Simulation summary

| Formula | System | Functional | Remark | Electric quadrupole coupling constant C_Q of the O-17 nucleus [MHz] |
|---|---|---|---|---|
| amorphous-phase InGaZnO₄ | O atom (bonded to 1 Ga and 3 Zn; to 1 Ga and 2 Zn without the defect; 1.67 Å from the defect) at an O vacancy (charge +2; the missing O was bonded to 1 In and 3 Zn; nearest metals Zn at 2.0 Å, Zn at 2.1 Å, In at 2.3 Å, Zn at 2.6 Å and In at 3.2 Å) | HSE06 on r²SCAN geometries | such values missed their lab check; a learned potential made the glass | -2.04 |